* Bi$_2$AgPt (P$\bar{3}$m1): r2SCAN+rVV10 (remark: metallic, and in good metals electrons carry most of the heat) bulk over shear modulus 3.59, longitudinal sound speed 3.08 km/s, transverse sound speed 1.39 km/s, mean sound speed 1.57 km/s, Debye temperature 161 K, minimum lattice thermal conductivity 0.39 W/(m K)
* Rh$_3$Mn$_2$Si (Cmmm): r2SCAN (remark: metallic, and in good metals electrons carry most of the heat) bulk over shear modulus 2.08, longitudinal sound speed 5.98 km/s, transverse sound speed 3.24 km/s, mean sound speed 3.61 km/s, Debye temperature 451 K, minimum lattice thermal conductivity 1.2 W/(m K)
* AgIrBa$_6$ (P$\bar{3}$1c): r2SCAN (remark: metallic, and in good metals electrons carry most of the heat) bulk over shear modulus 1.94, longitudinal sound speed 2.09 km/s, transverse sound speed 1.16 km/s, mean sound speed 1.29 km/s, Debye temperature 103 K, minimum lattice thermal conductivity 0.18 W/(m K)
* AlMg$_3$Sr (P2$_1$/m): r2SCAN (remark: metallic, and in good metals electrons carry most of the heat) bulk over shear modulus 1.56, longitudinal sound speed 5.20 km/s, transverse sound speed 3.06 km/s, mean sound speed 3.39 km/s, Debye temperature 335 K, minimum lattice thermal conductivity 0.69 W/(m K)
* Ru$_3$Zr$_2$Sb$_2$ (R3m): r2SCAN bulk over shear modulus 2.02, longitudinal sound speed 5.64 km/s, transverse sound speed 3.08 km/s, mean sound speed 3.44 km/s, Debye temperature 388 K, minimum lattice thermal conductivity 0.94 W/(m K)
* DyCrTeO6 (P-31c): r2SCAN+U bulk over shear modulus 2.02, longitudinal sound speed 6.46 km/s, transverse sound speed 3.52 km/s, mean sound speed 3.93 km/s, Debye temperature 508 K, minimum lattice thermal conductivity 1.4 W/(m K)
* MnZr$_5$ (Cmmm): r2SCAN (remark: metallic, and in good metals electrons carry most of the heat) bulk over shear modulus 2.28, longitudinal sound speed 5.00 km/s, transverse sound speed 2.63 km/s, mean sound speed 2.94 km/s, Debye temperature 317 K, minimum lattice thermal conductivity 0.75 W/(m K)
* Y4B3C4 (P-1): r2SCAN (remark: metallic, and in good metals electrons carry most of the heat) bulk over shear modulus 2.00, longitudinal sound speed 6.03 km/s, transverse sound speed 3.30 km/s, mean sound speed 3.68 km/s, Debye temperature 456 K, minimum lattice thermal conductivity 1.2 W/(m K)
* Cu$_2$GeTe$_2$Se (Imm2): r2SCAN+rVV10 (remark: metallic, and in good metals electrons carry most of the heat) bulk over shear modulus 2.44, longitudinal sound speed 3.99 km/s, transverse sound speed 2.06 km/s, mean sound speed 2.30 km/s, Debye temperature 236 K, minimum lattice thermal conductivity 0.53 W/(m K)
* Mn$_2$NbTa$_3$ (P4/mmm): r2SCAN (remark: metallic, and in good metals electrons carry most of the heat) bulk over shear modulus 2.51, longitudinal sound speed 5.08 km/s, transverse sound speed 2.59 km/s, mean sound speed 2.90 km/s, Debye temperature 347 K, minimum lattice thermal conductivity 0.92 W/(m K)
* NiScSi$_2$ (Cmcm): r2SCAN (remark: metallic, and in good metals electrons carry most of the heat) bulk over shear modulus 2.17, longitudinal sound speed 7.12 km/s, transverse sound speed 3.81 km/s, mean sound speed 4.25 km/s, Debye temperature 517 K, minimum lattice thermal conductivity 1.4 W/(m K)
* CuPd$_6$Nb (P4/mmm): r2SCAN (remark: metallic, and in good metals electrons carry most of the heat) bulk over shear modulus 2.79, longitudinal sound speed 5.00 km/s, transverse sound speed 2.46 km/s, mean sound speed 2.77 km/s, Debye temperature 336 K, minimum lattice thermal conductivity 0.92 W/(m K)
* Ni$_4$BaP$_2$ (R$\bar{3}$m): r2SCAN (remark: metallic, and in good metals electrons carry most of the heat) bulk over shear modulus 4.19, longitudinal sound speed 4.86 km/s, transverse sound speed 2.07 km/s, mean sound speed 2.34 km/s, Debye temperature 281 K, minimum lattice thermal conductivity 0.82 W/(m K)
* Fe$_3$MnTi$_4$ (P4/mmm): r2SCAN (remark: metallic, and in good metals electrons carry most of the heat) bulk over shear modulus 1.65, longitudinal sound speed 6.72 km/s, transverse sound speed 3.89 km/s, mean sound speed 4.32 km/s, Debye temperature 549 K, minimum lattice thermal conductivity 1.5 W/(m K)
* Mn$_3$CrAs$_4$ (P2/m): r2SCAN (remark: metallic, and in good metals electrons carry most of the heat) bulk over shear modulus 1.39, longitudinal sound speed 4.53 km/s, transverse sound speed 2.75 km/s, mean sound speed 3.03 km/s, Debye temperature 349 K, minimum lattice thermal conductivity 0.83 W/(m K)
* KHf2(AsO4)3 (R-3c): r2SCAN bulk over shear modulus 2.58, longitudinal sound speed 5.89 km/s, transverse sound speed 2.98 km/s, mean sound speed 3.34 km/s, Debye temperature 393 K, minimum lattice thermal conductivity 1.0 W/(m K)